Calculated properties

polar orthorhombic (Pca21) Hf0.5Zr0.5O2 with Lu on 12.5% of the cation sites and Ta on 12.5% of the cation sites, stress-free, one quasi-random Hf12Zr12Lu4Ta4O64 cell, lowest unconstrained path found for polarization reversal in 32 formula units by r2SCAN+rVV10 (remark: not checked against measurements) -> polarization switching barrier 42.4 meV per formula unit
non-crystalline HfO2 with 6.7 surface OH groups per square nanometer, butyltrihydroxysilane adsorbed, lateral cell area: 1.19 nm² by transition-state theory on rev-vdW-DF2//r2SCAN+rVV10 (remark: not checked against measurements; one patch of a glass that a learned potential made) -> Arrhenius E_a for molecular desorption at 250 °C 1.56 eV, log10 of the molecular desorption rate constant in s⁻¹ at 150 °C 1.9, log10 of the molecular desorption rate constant in s⁻¹ at 250 °C 5.5, log10 of the molecular desorption rate constant in s⁻¹ at 350 °C 7.9, log10 of the molecular desorption rate constant in s⁻¹ at 450 °C 9.6
the gas-phase ion-pair formation e⁻ + ZrF4 → ZrF3⁺ + F⁻ + e⁻ by r2SCAN-D4//ωB97X-D3(BJ) (remark: not checked against measurements) -> 0 K thermochemical limit for the reaction 11.28 eV
the reaction Ru(tmm)(CO)3* → Ru(CH2C(CH)CH2)(CO)3* + H* on Ru(0001) precovered with 3.8 NH per nm², 1.59 nm² cell, tmm: trimethylenemethane by harmonic transition-state theory on r2SCAN+rVV10//rev-vdW-DF2 (remark: the same calculation in rev-vdW-DF2 missed its lab check on clean surfaces' barriers; an adsorbed state may be short-lived; may be too fast, as any rise to the separated fragments isn't counted) -> log10 of the forward rate constant in s⁻¹ at 200 °C 9.9, log10 of the forward rate constant in s⁻¹ at 300 °C 10.4, log10 of the forward rate constant in s⁻¹ at 400 °C 10.8
gas-phase dissociation ZnEt(vinyl)⁻ → ZnEt + C2H3⁻ by ωB97M-V//ωB97X-D3(BJ) (remark: not checked against measurements; the ion is at best metastable) -> energy change on dissociation at 0 K 2.30 eV
gas-phase dissociative ionization e⁻ + Ga(NHMe)3 → Ga(NHMe)2⁺ + NHMe + 2 e⁻ by r2SCAN-D4//ωB97X-D3(BJ) (remark: not checked against measurements) -> 0 K thermochemical limit for the reaction 9.65 eV
W(110) (clean surface), reaction HfCl4 → HfCl3* + Cl* at a full inhibitor layer of trimethylamine (bound by NMe3 → C3H8N* + ½ H2; 3.4 per nm²), 1.48 nm² supercell, gas pressure 10 Pa by transition-state theory on rev-vdW-DF2//r2SCAN+rVV10 (remark: not checked against measurements; from a constrained structure, not a true saddle; the inhibitors move aside, over an unknown barrier; the top may be a constrained point on the way into the layer; with estimated vibrations) -> activation energy of the reaction from the adsorbed state, from the local Arrhenius slope at 250 °C 0.36 eV, log10(k/s⁻¹) from the adsorbed state at 250 °C 8.7, log10 of the reverse rate constant in s⁻¹ at 250 °C 6.3, log10 of the forward rate per site in s⁻¹ at 250 °C, ignoring the reverse reaction -0.8
V_O near the a-SiO2/a-InGaZnO4 interface, interface 2, depth 5.3 Å into a-InGaZnO4, CN(In) = 2, CN(Zn) = 2, Fermi energy at the a-InGaZnO4 VBM, molecular O2 as reference by r²SCAN (remark: one site in one model; not checked against measurements) -> defect formation energy E_f for q = 0 3.77 eV
gas-phase ion-pair formation e⁻ + GaH3(PMe3) → GaH2(PMe3)⁺ + H⁻ + e⁻ by B2GP-PLYP-D3(BJ)//ωB97X-D3(BJ) (remark: not checked against measurements) -> 0 K thermochemical limit for the reaction 8.05 eV
gas-phase reaction Si(CH3)3(NHSi(CH3)3) + Si(NH2)4 → Si(CH3)3(NHSi(NH2)3) + Si(CH3)3(NH2), second reactant: a molecular model of an amino group; surface modeled: silicon nitride by ωB97X-D3(BJ) -> newly formed Si–N bond distance in product 1 1.74 Å, Mayer bond order of the new Si-N bond in the first product 1.07, Hirshfeld charge of the reaction-site Si atom in the first product 0.42 e, interatomic distance R(H-N) of the newly created bond in the second product 1.01 Å, Mayer bond order (MBO) of the newly formed H–N bond in the second product 0.95
HF-mediated B–O bond scission in the B2O3 model cluster B(OH)2-OB(OH)2 in water, 3 extra explicit H2O, [etchant] = 1 M, associative pathway by ωB97M-V/C-PCM//B3LYP-D4 (remark: this method missed its lab check) -> overall free-energy barrier ΔG‡ (25 °C, largest climb from the reactants or any earlier minimum) 51.4 kJ/mol, per-bond log10 TST rate (rate in s⁻¹) for 1 M etchant at T = 25 °C 3.8
bare NiAl(110), etch step SF6(g) → 2 F (each on 1 Al) + SF4 (on 1 Ni), where the SF4 is held only through its F, with no bond from its S to the surface (SF6 breaking its S-F bond), 0.92 nm² cell by r2SCAN+rVV10 (remark: not checked against measurements; a structure isn't fully relaxed) -> activation energy from the adsorbed state 0.41 eV, E_TS − E_separated reactants 0.20 eV, E_b,rev 3.60 eV, overall barrier height, max(E_j − E_i) for state j after state i 0.41 eV
Pca2_1 HfO2 with 12.5 cat.% La clustered on adjacent cation sites and compensating V_O on 3.12% of O sites, unstressed Hf28La4O62 supercell, single-domain, long axis labelled 1, positive 3 along the polarization relative to the fluorite parent phase by r²SCAN (remark: not checked against measurements; the polar phase is strongly distorted; functionals disagree widely) -> piezoelectric coefficient e33 -0.84 C/m²
LiAg2Al (Fm-3m, No. 225) by HSE (remark: not checked against measurements) -> areal ballistic conductance for transport normal to the (001) plane 0.859 ×10¹⁵ S/m², areal ballistic conductance for transport normal to the (110) plane 0.845 ×10¹⁵ S/m², areal ballistic conductance for transport normal to the (111) plane 0.875 ×10¹⁵ S/m², orientation-averaged ballistic conductance per unit area 0.859 ×10¹⁵ S/m²
one Re atom on a free-standing pristine WSe2 monolayer with the trigonal prismatic 1H structure, at the transition state for crossing the sheet by r2SCAN+rVV10 -> vertical distance from the sheet midplane 2.33 Å, Bader partial charge of rhenium 0.33 e, μ_Re (Hirshfeld) 2.00 μ_B, net magnetic moment (spin) 3 μ_B, distance of closest approach between Re and Se atoms 2.33 Å, distance of closest approach between Re and W atoms 2.47 Å
amorphous Ga-Zn oxide (Ga:Zn = 1:2), Zn atom (neighbours O at 1.94, 1.98, 2.06 and 2.17 Å; nearest metal Zn at 2.72 Å; 5.45 Å from the defect) at an O vacancy holding one H (charge 0; as H on metal; the missing O was bonded to 1 Ga and 3 Zn; nearest metals Zn at 1.7 Å, Zn at 1.9 Å, Zn at 2.3 Å, Ga at 2.7 Å and Zn at 3.3 Å) by LAK on r2SCAN geometries (remark: a learned potential made the glass; this form is never the stable one in HSE06) -> spin-up minus spin-down s-electron count in the atomic PAW sphere 0.004 electrons, atomic p spin population (PAW sphere) 0.003 electrons, d-orbital spin population in the atom's PAW sphere 0.002 electrons
Mo(HI)(NH)I2 bound to the (001) face of β-Mo2N terminated by both molybdenum and nitrogen by rev-vdW-DF2 (remark: a bond is so stretched that an adsorbate may be little more than its pieces; the program warned about an electronic state; some starts fell apart, so it may be short-lived) -> q_ads (Bader) -1.07 e, ΔΦ (after minus before adsorption) at one adsorbate per 1.08 nm² -0.38 eV, top harmonic vibrational frequency of the adsorbed species 3376 cm⁻¹
acid hydrolysis of the Si-O bond in Si(OH)3-OH by aqueous H3O⁺, 3 extra explicit H2O, [etchant] = 1 M, associative pathway by ωB97M-V/SMD//B3LYP-D4 (remark: this method missed its lab check; probably too high, as the hydronium must stay beside the bond) -> gas-phase electronic energy component of the Gibbs free energy of activation at 25 °C -49.2 kJ/mol, ΔΔG‡_solv (continuum model, 25 °C) 53.2 kJ/mol, zero-point vibrational energy (ZPVE) contribution to the Gibbs energy of activation at 25 °C 8.0 kJ/mol, thermal enthalpy term in the activation free energy at 25 °C -5.1 kJ/mol, entropic contribution (−TΔS‡) to the Gibbs free energy of activation at 25 °C 60.3 kJ/mol
β-Si3N4(0001) (NH2: 6.0 nm⁻², NH: 6.0 nm⁻²), band of the bend of NH bonded to two Si (the highest in wavenumber of 4 such; one mode per cell) at the reacting site after the step N-H* + Si(nPr)Cl3 → N-Si(nPr)Cl2* + HCl, lateral cell size 1.5 nm² by r2SCAN+rVV10 (remark: not checked against measurements; the product may have lower forms) -> surface-normal component of the infrared intensity per cell 90 km/mol
zirconium-doped Pca2_1 HfO2 (75% of cation sites) with the dopants filling neighbouring cation planes perpendicular to the polar c axis successively, Zr24Hf8O64 cell at zero stress, coherent polarization reversal along the Pbcm pathway, O ions moving across the cation planes by r2SCAN+rVV10 (remark: this method missed its lab check; real films switch at far lower fields) -> ideal coercive field from the steepest point of the switching energy profile, forward 14.6 MV/cm, homogeneous-switching coercive field from the path's steepest slope, backward 14.6 MV/cm
gas-phase electron-impact dissociative ionization Si(CF3)F2 + e⁻ → CF3⁺ + SiF2 + 2e⁻ by ωB97M-V//ωB97X-D3(BJ) (remark: not checked against measurements) -> 0 K thermochemical limit for the reaction 10.21 eV
intact N2 molecule in the interstitial space of amorphous In–Ga–Zn oxide (In/Ga/Zn = 4/2/3), relative to N2 gas with E_F at the conduction band minimum, for a void-adjacent site whose q = 0 configuration is N2 bound end-on to In at 2.48 Å, distal N not metal-bound by HSE06 (relaxed in HSE06) (remark: a learned potential made the glass; not checked against measurements; without dispersion; one site in one model) -> E^f (q = 0) 1.34 eV
Sn on In's site with added H near the interface of amorphous HfO2 on amorphous In2O3, 3.0 Å into the amorphous In2O3 from interface 1 by TASK (remark: one site in one model; the glass itself may hold the carrier; includes a wider rearrangement of the stack; the same calculation in HSE06 missed its lab check) -> defect level (+4/+2) above E_V of a-In2O3 0.50 eV
monoclinic zirconium(IV) oxide, Ti(Zr) center, charge 0, atom: O with 1 Ti at 1.88 Å and 2 Zr at 2.14 to 2.21 Å, 1.9 Å from the defect by PBEsol ΔSCF on r2SCAN geometries (remark: such values missed their lab check) -> O 1s core-level shift relative to the same site in the perfect crystal 0.12 eV, ΔE_B(O 1s) relative to the perfect-crystal O site average -0.10 eV